Simulation summary

| Compound | Space group | Case | Theory | Remark | Result |
|---|---|---|---|---|---|
| Tl2Cu2SnSe4 | Fmm2 | (110) face, 8.0-Å-thick slab | HISS | - | calculated band gap 1.86 eV |
| VSnS2Se2 | P-3m1 | point defect Ga_{V}, substituted fraction x = 1/4 | PBEsol+DMFT | - | largest lasting moment of a d shell in the paramagnet 0.602 μB; largest instantaneous moment of a d shell 1.897 μB |
| La4Ni3Bi8 | P-4m2 | point defect Sn_{Bi} (site 2 of 4), substituted fraction x = 1/16 | PET-MAD-S 1.6 (machine-learned potential) | - | substitution energy 0.31 eV |
| PtAg | - | (10-11) thin film, ~9 Å slab cut parallel to {20-21} of the hexagonal parent structure, with Cu occupying the outermost Ag sites | r2SCAN meta-GGA | - | density of states within about 0.2 eV of the Fermi level 0.740 states/eV per atom |
| Al5As3Sb2 | Cm | Sn substituting for Sb, 1 in 6 | GGA-PBEsol | doubtful: the moment doesn't fit the electron count, so bands are partly filled on this k-mesh | net spin moment of the cell 0.643 μB; largest spin moment on one atom 0.079 μB |
| Ta2GaC MAX phase | P63/mmc | point defect Na_{Ta}, substituted fraction x = 1/16 | HISS | - | density of states within about 0.4 eV of the Fermi level 0.248 states/eV per atom |
| CdZn3SnO6 | R3m | point defect Cd_{Zn}⁰ (site 3 of 3), supercell size: 33 atoms, reference: pure elements | AM05 | doubtful: it includes the strain energy of another functional's geometry | defect formation energy 0.54 eV |
| Sn4PSe3 | I4/mmm | (100) face, 14.5-Å-thick slab | HISS | doubtful: it includes the strain energy of another functional's geometry | surface energy 0.18 J/m² |
| CsK2Au3Sb2 | R-3m | point defect V_{K}⁰, supercell size: 32 atoms, reference: pure elements | PET-OMat-S (machine-learned potential) | - | defect formation energy 1.03 eV |
| Ba5Ca | P4/mmm | point defect He_{i}⁰, 24-atom cell, Ca-rich growth conditions | r2SCAN meta-GGA | - | defect formation energy 0.69 eV |
| Y2Sc2GaN5 | R-3m | point defect In_{Sc}, substituted fraction x = 1/6 | r²SCAN+rVV10 | - | calculated widest gap near the Fermi level 0.920 eV; calculated gap between filled and empty levels 0.920 eV |
| ordered Cs0.5Rb0.5MgBi | P4mm | point defect V_{Bi}⁰ (site 2 of 2), 48-atom host supercell | r²SCAN+D4 | doubtful: the moment doesn't fit the electron count, so bands are partly filled on this k-mesh | net spin moment of the cell 0.500 μB; largest spin moment on one atom 0.029 μB |
| YFeGe | I4/mmm | - | PBEsol+SOC | - | net moment 0.07 μB per atom |
| SrPtZn | P-62m | (10-10) face, 6.3-Å-thick slab | r2SCAN meta-GGA | - | calculated band gap 0.00 eV |
| InS | Pnnm | Rh substituting for S, 1 in 16 | GGA-PBEsol | - | substitution energy 2.14 eV |
| Pd2CoNiSn8 | I4/mmm | - | r2SCAN meta-GGA | - | density of states within about 0.4 eV of the Fermi level 0.396 states/eV per atom |